Calculated properties

Ti solute at a Σ17 [001](410) symmetric tilt GB in fcc Cu, solute coverage of one atom per 0.79 nm² | DFT-PBEsol (remark: the same calculation in r2SCAN missed its lab check) | energy change on moving the solute from a substitutional site in bulk Cu to the most stable segregation site -0.81 eV